Q: What does DFT (r2SCAN) give for YbNiC2 (Amm2)?
A: The volume is 11.8 Å³/atom.

Task: estimate the DFT (PBEsol) result for the point defect Cr_Y in orthorhombic YNiO3 perovskite (substitution level 1/8).
Answer: density of states within about 0.4 eV of the Fermi energy 0.341 states/eV per atom, spin polarization near the Fermi level 4.68 %, M_tot per cell 9.188 Bohr magnetons and largest atomic spin magnetic moment 2.232 Bohr magnetons